r2SCAN+U gives Sr2CoScO5 (strontium cobalt scandium oxide) [P21, No. 4] a number of electrons in occupied 3d states per Co atom of 6.9, a band center ε_3d − E_VBM of occupied Co states of -4.15 eV, a number of electrons in occupied 3d states per Sc atom of 1.2, a band center ε_3d − E_VBM of occupied Sc states of -1.87 eV, a number of electrons in occupied 2p states per O atom of 5.2 and a band center ε_2p − E_VBM of occupied O states of -1.64 eV.
r2SCAN meta-GGA predicts that MoRh6Pt [P4/mmm] (remark: metallic, and in good metals electrons carry most of the heat) has a bulk-to-shear modulus ratio of 1.90, a longitudinal sound velocity of 6.00 km s⁻¹, a vt of 3.33 km s⁻¹, an average sound speed v_avg of 3.71 km s⁻¹, a θ_Debye of 458 K and a κph,min of 1.2 W m-1 K-1.
r2SCAN meta-GGA gives LiTbSe2 (lithium terbium selenide) [R-3m, No. 166] an incompressibility of 44 GPa.
r2SCAN meta-GGA predicts that Fe2Rh3Pd3 [Pmmm] has an on-site magnetic moment m_Fe of 3.45 Bohr magnetons.
HSE06 hybrid DFT predicts that Li2CaZrS4 (lithium calcium zirconium sulfide) [P2/m, No. 10] has a calculated Eg of 1.9 eV.
r2SCAN meta-GGA predicts that PdCuZn6 intermetallic [R-3m, No. 166] has a density of states at the Fermi energy of 0.22 per eV per atom.
r2SCAN meta-GGA gives Pd2RhSb [F-43m] a volume-specific absorption cross-section σ_abs/V of a small sphere in H₂O (400–700 nm) of 23 μm²/μm³ and a volume-specific absorption cross-section σ_abs/V of a small sphere in H₂O (700–1350 nm) of 5.7 μm²/μm³.
r2SCAN+rVV10 predicts that C11H11I2N5O4 [C2/c] has a formation energy relative to the convex hull of 270 meV per atom, a cohesion energy of 4.74 eV/atom, a ρ of 2.38 g/cm3 and a formation energy E_f calculated with spin–orbit coupling (SOC) of -0.233 eV/atom.
r2SCAN meta-GGA predicts that LaY2Al intermetallic [P4/mmm, No. 123] has a log-log slope of magnetic moment versus volume of 1.32 and a bulk modulus −V(∂P/∂V) of 42.3 GPa.
HSE06 hybrid DFT gives Ca10Si3O12(SO4)3F2 [P-6, No. 174] a calculated direct gap Eg^dir of 6.36 eV and a calculated electronic band gap Eg with SOC included of 6.36 eV.
r2SCAN meta-GGA predicts that FeRuSi2 (iron ruthenium silicide) [Pmma, No. 51] has a CIE L* of 72, a CIE a* of -2, a colour coordinate b* of -2 and a CIE 1976 a,b chroma of 3.
r2SCAN meta-GGA gives Ca2Ni intermetallic [Cmcm, No. 63] a ρλ along the worst axis of 37.0 ×10⁻¹⁶ Ω m².
HSE06 hybrid DFT gives Ni3VSeS3 [R3m, No. 160] a largest magnitude of the magnetisation integrated over one Ni-centred atomic sphere of 0.96 Bohr magnetons and a largest magnitude of the magnetisation integrated over one V-centred atomic sphere of 0.26 Bohr magnetons.
r2SCAN meta-GGA gives ZnGa12Al6 [R-3] an interband ε2 at 0.5 eV of 229, an interband ε2 at 0.75 eV of 131, an interband ε2 at 1 eV of 85, an interband ε2 at 1.25 eV of 56, an interband ε2 at 1.5 eV of 40 and an interband ε2 at 2 eV of 23.
r2SCAN meta-GGA predicts that Sc3Ni8In [R3m] has a Vzz(In) of 1.33 ×10²¹ V/m², an asymmetry parameter of the electric field gradient at In of 0.00, an abs(CQ) for In of 24.8 MHz and a highest nuclear quadrupole resonance frequency of indium of 4.13 MHz.
r2SCAN meta-GGA gives YW2Si2 (yttrium tungsten silicide) [I4/mmm, No. 139] an average interband ε₂ between 800 and 2500 nm of 29.
r2SCAN+U predicts that Ba2NiF6 (barium nickel fluoride) [P-3m1, No. 164] has an atomic volume of 14 Å3/atom.
r2SCAN meta-GGA gives CaZrMn4Si4 [P4/mmm] an optical reflectivity R at 450 nm of 47 %, an optical reflectivity R at 550 nm of 50 %, an optical reflectivity R at 633 nm of 49 % and an optical reflectivity R at 650 nm of 50 %.
r2SCAN meta-GGA predicts that RuPt6Zn intermetallic [P4/mmm, No. 123] has a density of states at the Fermi energy of 0.79 per eV per atom.
r2SCAN meta-GGA predicts that Ba3YGa2O8 (barium yttrium gallium oxide) [C2/m, No. 12] has a number of electrons in occupied 4p states per Ga atom of 0.8, a band center ε_4p − E_VBM of occupied Ga states of -2.52 eV, a number of electrons in occupied 2p states per O atom of 5.1 and a band center ε_2p − E_VBM of occupied O states of -1.34 eV.
r2SCAN+rVV10 predicts that Cs2BH4 [P21/m, No. 11] has a number of electrons in occupied 5p states per Cs atom of 6.0, a DOS-weighted average of E − EF over occupied Cs 5p states of -11.19 eV, a number of electrons in occupied 2p states per B atom of 2.8, a DOS-weighted average of E − EF over occupied B 2p states of -5.96 eV, a number of electrons in occupied 1s states per H atom of 1.0 and a DOS-weighted average of E − EF over occupied H 1s states of -7.07 eV.
r2SCAN meta-GGA predicts that Ti6CoP2 (titanium cobalt phosphide) [P-62m, No. 189] has an avg. Bader vol. (Ti) of 11.4 Å³, an avg. Bader vol. (Co) of 20.2 Å³ and an avg. Bader vol. (P) of 21.6 Å³.
HSE06 hybrid DFT predicts that KLu(SeO4)2 [R-3] has a calculated direct gap Eg^dir of 6.00 eV and a calculated electronic band gap Eg with SOC included of 5.97 eV.
r2SCAN meta-GGA gives ordered Mg0.5Zn0.5Pt [I4/mmm, No. 139] a volume-specific absorption cross-section σ_abs/V of a small sphere in H₂O (400–700 nm) of 20 μm²/μm³ and a volume-specific absorption cross-section σ_abs/V of a small sphere in H₂O (700–1350 nm) of 5.8 μm²/μm³.
r2SCAN+rVV10 shifted to the HSE06 gap predicts that K2PI5 [I4mm, No. 107] has a calculated optical absorption onset relative to Eg of 0.17 eV, a photon energy at which the direct absorption coefficient reaches 10 μm⁻¹ of 2.61 eV, a direct contribution to the absorption coefficient at 589 nm of 0.00 per μm and an ideal PCE at 0.5 μm absorber thickness (direct transitions only) of 10.5 %.
r2SCAN+rVV10 gives Ba2RhN (barium rhodium nitride) [P4/mmm, No. 123] a shear modulus G of 23.8 GPa, a Young's modulus of 62.3 GPa, a transverse contraction ratio of 0.31, a ρ of 5.37 g/cm3, a bulk modulus −V(∂P/∂V) of 49.7 GPa and a universal anisotropic index of 5.3.
r2SCAN meta-GGA predicts that Eu2ScSbO6 [Fm-3m, No. 225] has a highest nuclear quadrupole resonance frequency of oxygen of 1.14 MHz.
r2SCAN+rVV10 predicts that Cs3ZnCl5 (cesium zinc chloride) [I4/mcm, No. 140] has an electron DOS mass mde of 0.45 mₑ, an effective density of states for electrons at T = 300 K of 7.5e+18 per cm³, a ΔE to next CB of 1.03 eV, a hole effective mass mp* of 3.8 mₑ, a valence band DOS mass of 13 mₑ and a Nv at 300 K of 1.1e+21 per cm³.
r2SCAN meta-GGA predicts that ZrPd2Zn intermetallic [Fm-3m, No. 225] has a shear modulus G of 25.2 GPa, a Young's modulus of 71.8 GPa, a transverse contraction ratio of 0.42, a ρ of 9.41 g/cm3, a bulk modulus −V(∂P/∂V) of 156 GPa and a universal anisotropic index of 1.4.
r2SCAN+rVV10 predicts that holmium(III) selenide [Fddd, No. 70] (remark: 4f levels left out) has a formation energy relative to the convex hull of 0.0 meV per atom and a ρ of 6.76 g/cm3.
r2SCAN+rVV10 predicts that CaSnSeS [Pmm2] has a formation energy relative to the convex hull of 82 meV per atom, a cohesion energy of 4.26 eV/atom, a ρ of 4.43 g/cm3 and a formation energy E_f calculated with spin–orbit coupling (SOC) of -1.394 eV/atom.
r2SCAN meta-GGA gives LaZn2Sb2 (lanthanum zinc antimonide) [Cmcm, No. 63] a number of electrons in occupied 5s states per Sb atom of 1.6, a DOS-weighted average of E − EF over occupied Sb 5s states of -9.49 eV, a number of electrons in occupied 5p states per Sb atom of 3.7 and a DOS-weighted average of E − EF over occupied Sb 5p states of -2.92 eV.